Calculated properties

HSE06 run on Ba4Sn3MoO12 [#139] finished: calculated VBM–CBM gap = 1.90 eV
HSE06 run on AgAlSiO4 [#82] finished: calculated VBM–CBM gap = 4.06 eV
HSE06 run on 2H-TaSe2 [#194] finished: calculated VBM–CBM gap = 0.47 eV; vs measured: band gap 0 eV (2H, a metal, no gap)
HSE06 run on KV5Te8 [#12] finished: calculated VBM–CBM gap = 0.00 eV
HSE06 run on C2H3AgN3O4Re [P-1] finished: calculated VBM–CBM gap = 4.02 eV
r2SCAN+rVV10 run on C14H14BrFO [P1] finished: calculated VBM–CBM gap = 3.45 eV
HSE06 run on Fr3Lu(PO4)2 [#164] finished: calculated VBM–CBM gap = 6.08 eV
HSE06 run on PuSe2IBr [#2] finished: calculated VBM–CBM gap = 0.91 eV
HSE06 run on K2VBr4Cl2 [#12] finished: calculated VBM–CBM gap = 1.80 eV
HSE06 run on KTiVF6 [#15] finished: calculated VBM–CBM gap = 2.84 eV
HSE06 run on GaGeSbSe [#156] finished: calculated VBM–CBM gap = 0.69 eV
r²SCAN run on Mo3NiRh4 [I4/mmm] finished: calculated VBM–CBM gap = 0.00 eV
HSE06 run on Rb2MgTlSb2 [Ibam] finished: calculated VBM–CBM gap = 0.00 eV
r²SCAN run on SrGaF6 [Fm-3m] finished: calculated VBM–CBM gap = 0.00 eV
r2SCAN+rVV10 run on BiCdInCl6 [#163] finished: calculated VBM–CBM gap = 3.04 eV
HSE06 run on Rb2LiPaTe4 [#10] finished: calculated VBM–CBM gap = 1.64 eV
r²SCAN run on Mg14FeSn [#187] finished: calculated VBM–CBM gap = 0.00 eV
HSE06 run on CaMgB12 [#123] finished: calculated VBM–CBM gap = 0.74 eV
HSE06 run on CaMg2VF8 [#65] finished: calculated VBM–CBM gap = 3.89 eV
r²SCAN run on ScNiCuZn [#216] finished: calculated VBM–CBM gap = 0.00 eV
HSE06 run on In2S5 [#15] finished: calculated VBM–CBM gap = 1.92 eV
HSE06 run on BaAu2GeSe2S2 [#5] finished: calculated VBM–CBM gap = 1.39 eV
GW (G₀W₀@HSE06) run on CoIrF6 [#148] finished: calculated VBM–CBM gap = 3.35 eV
r²SCAN run on LiPa2O5 [#15] finished: calculated VBM–CBM gap = 0.00 eV
HSE06 run on Ba2SrSb2 [#127] finished: calculated VBM–CBM gap = 0.00 eV
HSE06 run on NaAlP2O7 [#14] finished: calculated VBM–CBM gap = 7.46 eV
HSE06 run on In2CrSnCl6 [#2] finished: calculated VBM–CBM gap = 2.49 eV
r²SCAN run on Zr2Rh5ZnB2 [#127] finished: calculated VBM–CBM gap = 0.00 eV
HSE06 run on CrPaTaO6 [#15] finished: calculated VBM–CBM gap = 3.20 eV
r²SCAN run on Ca3AlTi2Si3O14F [#2] finished: calculated VBM–CBM gap = 3.58 eV
r²SCAN run on HfNbAu6 [#12] finished: calculated VBM–CBM gap = 0.00 eV
GW (G₀W₀@r2SCAN) run on Sr2Cr3O8 [#2] finished: calculated VBM–CBM gap = 1.05 eV